DFT results

Q: What does PBE0@PBE give for the (010) surface of GeSi2 [C2/m] (7.8 Å film, hydrogen-capped)?
A: The IP is 5.38 eV.

Q: What does PBE+D3 give for a substitutional N impurity at the C site (NC) (site 4 of 5) in ordered Sn0.2Si0.8C [No. 156] (6.67% N-doped)?
A: The calculated largest energy gap near the Fermi level is 0.625 eV and the calculated energy gap between occupied and unoccupied states is 0.000 eV.